GGA-PBEsol gives Ga2Hf2O7 in C2/m a ΔHf of -2.67 eV/atom.